First-principles data

Calculations on a (001)-oriented Na$_{2}$Nb$_{5}$O$_{9}$ surface (space group P4/mmm) with r2SCAN+rVV10 yield a γ$_{surf}$ of 1.2 J m-2.

With DFT (r2SCAN), we obtain for Pa$_{2}$SnSb$_{3}$ (space group P-4m2) an atomic volume of 27 Å³ per atom.

Calculations on Sc5Ti3N8 (space group R-3m) with r2SCAN+rVV10 yield a compression modulus of 247 GPa.

Calculations on CuMgV$_{2}$O$_{7}$ (space group P2/c) with DFT (r2SCAN) yield a net magnetization of 0.0 μB per atom.

Calculations on TaW$_{8}$ (space group I4/mmm) with r2SCAN+rVV10 yield an atomic volume of 16 Å³ per atom.

Calculations on CaSn$_{4}$Te$_{5}$ (space group R-3m) with optB86b-vdW yield an atomic volume of 32 Å³ per atom.

Calculations on a (11-28)-oriented Sr$_{3}$SbBO$_{3}$ surface (space group P6$_{3}$/mmc) with band alignment in G0W0 (on r2SCAN's bands) (remark: about 1.3 eV less on a face of like energy) yield a G0W0 ionization potential of the most stable surface of 4.92 eV and an electron affinity χ at the G_0W_0 level of 1.23 eV.

With r2SCANh, we obtain for Ag$_{12}$GaAl$_{11}$Se$_{12}$S$_{12}$ (space group P1) a calculated E$_{g}$^SOC of 2.66 eV, a density ρ of 4.54 g cm⁻³ and an energy relative to competing phases of 8 meV/atom.

With r2SCAN+rVV10, we obtain for LaPd$_{3}$Se$_{4}$ (space group Pm-3n) a net magnetization of 0.0 μB per atom.

Calculations on MgB$_{2}$O$_{4}$ (space group P2$_{1}$/c) (ion: Cu, by: interstitial, directions: 1) with r2SCAN (on a learned potential's structures, which DFT didn't relax again where its forces were small, with any size correction from that potential's own relaxations) yield an interstitial Cu migration barrier along the lowest-energy path of 2.069 eV.

Calculations on Mg$_{2}$Rh$_{3}$Si (space group P6$_{3}$/mmc) with DFT (r2SCAN) yield a net magnetization of 0.0 μB per atom.

With DFT (r2SCAN), we obtain for Mg3MoO6 (space group R3) a density ρ of 4.20 g cm⁻³, an energy relative to competing phases of 44 meV/atom and a cohesive energy of 5.42 eV per atom.